First-principles data

Fe₁₃Co₃ (P4/mmm, No. 123) / DFT-r2SCAN / net magnetic moment μ: 2.48 μB per atom
AuSc₃O₆ (P-1, No. 2) / DFT-r2SCAN / incompressibility: 181 GPa
Sr₂₄HfSn₃O₃₂ (Pm-3m, No. 221) / r2SCANh / net magnetic moment μ: 0.00 μB per atom
GeC₆P₂H₁₈Cl₄ (P2₁/c, No. 14) / r2SCAN+rVV10 / formation energy: -0.40 eV atom⁻¹
KAuO (I4/mmm) / G0W0 with spin-orbit coupling / theoretical bandgap energy: 3.22 eV
Zr3Cu4Ge2 (P-62m), (11-20) surface / the study of adsorption in HSE06+D4 (starting from r2SCAN's structures) / adsorption energy ΔE_H calculated with HSE06+D4: -1.18 eV / HSE06-D4 adsorption energy of OH: -2.44 eV / E_ads(H) − E_ads(OH) (HSE06+D4): 1.26 eV
NaCaLuF₆ (P3, No. 143) / HSEsol / formation energy: -3.94 eV atom⁻¹
CuHg2GaTe4 (I-42m) / r2SCAN+rVV10 / calculated density: 7.07 g cm⁻³ / energy relative to the most stable decomposition products: 13 meV per atom / atomization energy per atom: 2.54 eV atom⁻¹
Mg₁₂CdZn₂₃O₃₆ (Cm, No. 8) / r2SCANh / theoretical bandgap energy: 2.81 eV
Hf₄BN₂ (Cmcm, No. 63), (130)-oriented surface / DFT-r2SCAN / work function: 3.57 eV
YAg16Ga8Al7Se32 (I-4) / HSEsol / bandgap calculated with spin–orbit coupling (SOC): 1.76 eV / calculated density: 5.41 g cm⁻³ / energy relative to the most stable decomposition products: 20 meV per atom
LiScSi₂O₆ clinopyroxene (C2/c, No. 15), (110)-oriented surface / band alignment in G0W0 (on r2SCAN's bands) / G0W0 ionization potential of the most stable surface: 9.76 eV / EA (G0W0, most stable surface): 0.83 eV
CaLaNi₂Ge₂ (P-3m1, No. 164), (0001)-oriented surface / DFT-r2SCAN (remark: on the Ca side of (0001), nearest to Ca and Ni) / dissociation barrier of adsorbed NH₃ (r2SCAN): 0.87 eV / dissociative adsorption barrier of gas-phase NH₃ (r2SCAN): 0.15 eV / r2SCAN transition-state energy for NH₃ dissociation: 0.149 eV
NaLi15Ta16O48 (P-1) / r2SCANh / theoretical bandgap energy: 4.71 eV
ScNiP (Pnma, No. 62), interstitial S / DFT-r2SCAN / S binding energy (one added atom): -2.34 eV / relaxation volume Ω_rel of an interstitial sulfur atom: 21.7 Å^3 / difference in total cell magnetic moment (with minus without one interstitial S atom): 0.00 Bohr magnetons
GaHf₃N₂ (P6₃/mmc, No. 194), (0001)-oriented surface / the study of adsorption in HSE06+D4 (starting from r2SCAN's structures) / adsorption energy ΔE_H calculated with HSE06+D4: -1.56 eV / adsorption energy ΔE_N calculated with HSE06+D4: -3.47 eV / hydrogen adsorption energy minus nitrogen adsorption energy using HSE06 with the D4 dispersion correction: 1.91 eV
Cd₃GaSbTe₃ (R3m, No. 160), (01-12)-oriented surface / r2SCAN+rVV10 / surface formation energy: 0.43 J m-2
Li₂CaAu₃ (P6₃/mmc, No. 194), (10-12)-oriented surface / DFT-r2SCAN / work function: 3.00 eV
TlAu₃₁S₁₆ (R-3m, No. 166) / B3LYP / bandgap calculated with spin–orbit coupling (SOC): 2.65 eV / calculated density: 8.77 g cm⁻³ / energy relative to the most stable decomposition products: 15 meV per atom
YHf5N6 (C2/m), (131) surface / DFT-r2SCAN / work function: 1.89 eV
eta-Hf₃N₂ / DFT-r2SCAN / calculated density: 13.53 g cm⁻³ / energy relative to the most stable decomposition products: -27 meV per atom / atomization energy per atom: 7.40 eV atom⁻¹ / Fermi-level density of states: 0.25 per eV per atom
Li2Pd5Te (I4/mmm) / DFT-r2SCAN / net magnetic moment μ: 0.00 μB per atom
CuAl₃As₂Se₂ (P-4m2, No. 115), (001)-oriented surface / RPBE / E_ads(S) from RPBE: 1.02 eV
Hf6Cu7Zn16 (Fm-3m) / DFT-r2SCAN / calculated density: 10.04 g cm⁻³ / energy relative to the most stable decomposition products: -19 meV per atom / atomization energy per atom: 3.31 eV atom⁻¹ / Fermi-level density of states: 0.46 per eV per atom
PrLuO₃ (Pnma, No. 62), (100)-oriented surface / the study of adsorption in HSE06 (starting from r2SCAN's structures) (remark: at this coverage) / H adsorption energy (HSE06): 0.42 eV
Zn₁₅Hf₁₆RuO₄₈ (P1, No. 1) / DFT-r2SCAN / net magnetic moment μ: 0.00 μB per atom
ordered Sc₀.₅Al₀.₅N (Pmc2₁, No. 26) / DFT-r2SCAN / rigidity modulus: 57 GPa / tensile modulus: 152 GPa
Hf₃Ga₂Sb (Pbcm, No. 57) / DFT-r2SCAN / atomic volume: 19.1 Å^3/atom
Y₃Zn₂Al (P-3m1, No. 164) / r2SCAN+rVV10 / calculated density: 5.16 g cm⁻³ / energy relative to the most stable decomposition products: 4 meV per atom / atomization energy per atom: 3.77 eV atom⁻¹ / Fermi-level density of states: 0.70 per eV per atom
CuAl₂AsSe₂ (I-4m2, No. 119) / DFT-r2SCAN / theoretical bandgap energy: 1.15 eV
PtTe2 (P-3m1) / rev-vdW-DF2 / net magnetic moment μ: 0.00 μB per atom
La5In2 (C2/c), (51-1) surface / DFT-r2SCAN / surface formation energy: 0.78 J m-2